DFT results

When Cs2CeAu2Se4 [C2/m] is calculated with r²SCAN+rVV10, the calculated least direct gap is 0.36 eV and the calculated band gap with spin-orbit coupling is 0.15 eV.